Within transition-state theory on r2SCAN+rVV10, Mo(CO)6 adsorbed on a full inhibitor layer of benzaldehyde (bound by benzaldehyde → benzaldehyde*; 2.2 per nm²) on bare TiN(100) (1.78 nm² cell) (remark: not checked against measurements; its electronic state is in doubt; with estimated vibrations) is found to have a Arrhenius activation energy of molecular desorption (250 °C) of 0.77 eV, a log10 of the prefactor of molecular desorption in s⁻¹ (250 °C) of 18.9, a log10 of the rate constant of molecular desorption in s⁻¹ (150 °C) of 9.7, a log10 of the rate constant of molecular desorption in s⁻¹ (250 °C) of 11.5 and a log10 of the rate constant of molecular desorption in s⁻¹ (350 °C) of 12.6.

H2 adsorbed on amorphous Al2O3 with 7.2 OH per nm², carrying the product of O-H* + Ru(acac)2(CO)2 → O-Ru(acac)(CO)2* + Hacac (2.22 nm² cell) was studied in transition-state theory on HSE06-D3(BJ)//r2SCAN+rVV10 (remark: not checked against measurements; one patch of a glass that a learned potential made; the slab has a lower form), where its Arrhenius activation energy of molecular desorption (250 °C) equals 0.60 eV, its log10 of the rate constant of molecular desorption in s⁻¹ (150 °C) equals 8.3, its log10 of the rate constant of molecular desorption in s⁻¹ (250 °C) equals 9.7, its log10 of the rate constant of molecular desorption in s⁻¹ (350 °C) equals 10.6 and its log10 of the rate constant of molecular desorption in s⁻¹ (450 °C) equals 11.3.

Dimethylbis(methylcyclopentadienyl)hafnium adsorbed on a full inhibitor layer of aniline (bound by aniline → C6H6N* + ½ H2; 2.7 per nm²) on bare W(110) (1.48 nm² cell) was studied in transition-state theory on rev-vdW-DF2//r2SCAN+rVV10 (remark: not checked against measurements; with estimated vibrations), where its Arrhenius activation energy of molecular desorption (250 °C) equals 0.64 eV, its log10 of the rate constant of molecular desorption in s⁻¹ (150 °C) equals 10.7 and its log10 of the rate constant of molecular desorption in s⁻¹ (250 °C) equals 12.2.

HfCl4 adsorbed on a full inhibitor layer of (dimethylamino)trimethylsilane (bound by SiMe3(NMe2) + H* → SiC3H9* + C2H7N; 2.5 per nm²), less one molecule per cell, on α-cristobalite SiO2(101) with 4.9 single silanols per nm² (1.63 nm² cell) was studied in transition-state theory on r2SCAN+rVV10 (remark: not checked against measurements; with estimated vibrations), where its Arrhenius activation energy of molecular desorption (250 °C) equals 1.13 eV, its log10 of the prefactor of molecular desorption in s⁻¹ (250 °C) equals 18.1, its log10 of the rate constant of molecular desorption in s⁻¹ (150 °C) equals 4.6, its log10 of the rate constant of molecular desorption in s⁻¹ (250 °C) equals 7.2 and its log10 of the rate constant of molecular desorption in s⁻¹ (350 °C) equals 8.9.